First-principles data

We ran r2SCAN+rVV10 on Tl₂MnSnTe₄ (No. 121) and found that its formation energy per atom is -0.39 eV/atom.
When Sc₂Pt₅In₄ (No. 123) is calculated with r2SCAN meta-GGA, the formation energy per atom is -0.85 eV/atom.
We ran DFT (PBE) on CsCl-type CoBe and found that its formation energy per atom is -0.30 eV/atom.
When BeZr₆Br₁₂ (No. 148) is calculated with r2SCAN+rVV10, the formation energy per atom is -1.49 eV/atom.
We ran DFT (PBEsol) on MgRhIrH₆ (No. 107) and found that its formation energy per atom is -0.12 eV/atom.
When Li₃Sc(BO₃)₂ (No. 14) is calculated with r2SCAN meta-GGA, the formation energy per atom is -2.79 eV/atom.
We ran r2SCAN+rVV10 on Ba₃Tb₈C₄Cl₁₄ (No. 147) and found that its formation energy per atom is -2.14 eV/atom.
We ran DFT (PBE) on KSiF₅ (No. 131) and found that its formation energy per atom is -3.09 eV/atom.
When CsAgTe (No. 139) is calculated with r2SCAN meta-GGA, the formation energy per atom is -0.68 eV/atom.
When Ni2In-type MnCoGe is calculated with DFT (PBE), the formation energy per atom is -0.16 eV/atom.
In the lab, SnS (Pnma) shows a formation enthalpy of -100 kJ/mol, or -0.518 eV/atom (298 K). When beta-tin monosulfide is calculated with r2SCAN+rVV10, the formation energy per atom is -0.50 eV/atom.
We ran r2SCAN+rVV10 on Rb₂(N₃)I (No. 127) and found that its formation energy per atom is -0.74 eV/atom.
When Ag₂AlCrO₄ (No. 166) is calculated with r2SCAN meta-GGA, the formation energy per atom is -1.92 eV/atom.
We ran r2SCAN meta-GGA on PbHgO₂ (No. 15) (no spin) and found that its formation energy per atom is -0.80 eV/atom.
When TiWOs2B2 (P-62m) (no spin) is calculated with r2SCAN meta-GGA, the formation energy per atom is -0.57 eV/atom.
When FeCoRuSi (No. 216) is calculated with r2SCAN meta-GGA, the formation energy per atom is -0.42 eV/atom.
We ran r2SCAN meta-GGA on silver orthovanadate (No. 148) and found that its formation energy per atom is -1.20 eV/atom.
We ran r2SCAN meta-GGA on Lu₂ScRhC₄ (No. 12) and found that its formation energy per atom is -0.55 eV/atom.
We ran DFT (PBE) on BaIn₂Se₄ (No. 66) and found that its formation energy per atom is -1.04 eV/atom.
When CsNaSe (No. 198) is calculated with DFT (PBE), the formation energy per atom is -1.06 eV/atom.
We ran r2SCAN meta-GGA on Ra3AsI3 (Pmmm) and found that its formation energy per atom is -1.77 eV/atom.
We ran r2SCAN meta-GGA on V4Rh7Ga4 (P-43m) and found that its formation energy per atom is -0.52 eV/atom.
When MgCr₂Be₃ (No. 194) is calculated with r2SCAN meta-GGA, the formation energy per atom is 0.08 eV/atom.
When Sc₂Pt₂In (No. 127) is calculated with DFT (PBE), the formation energy per atom is -1.04 eV/atom.
When KTaSe₃ (No. 33) is calculated with r2SCAN meta-GGA, the formation energy per atom is -1.11 eV/atom.
As measured, Al2O3 (α, R-3c) has a formation enthalpy of -1669.8 kJ/mol, or -3.4613 eV/atom (298 K). When α-alumina (No. 167) (no spin) is calculated with r2SCAN meta-GGA, the formation energy per atom is -3.31 eV/atom.
When Tl₂ZnBr₄ (No. 11) is calculated with r2SCAN+rVV10, the formation energy per atom is -1.00 eV/atom.
In the lab, Co2TiO4 (Fd-3m) shows a formation enthalpy of -1447 kJ/mol, or -2.1428 eV/atom (298 K). We ran r2SCAN+U+rVV10 on cobalt orthotitanate (No. 160) and found that its formation energy per atom is -2.10 eV/atom.
We ran r2SCAN meta-GGA on Li₂AgBiO₄ (No. 10) and found that its formation energy per atom is -1.23 eV/atom.
As measured, Bi2Se3 (R-3m) has a formation enthalpy of -0.2901 eV/atom. We ran r2SCAN+rVV10 on bismuth selenide (No. 19) and found that its formation energy per atom is -0.38 eV/atom.
When ZnS (F-43m) is measured, the formation enthalpy is -203 kJ/mol (β). When zincblende zinc sulfide (No. 216) is calculated with DFT (PBE), the formation energy per atom is -0.82 eV/atom.
We ran r2SCAN meta-GGA on SrRu2GeSi (Fdd2) and found that its formation energy per atom is -0.65 eV/atom.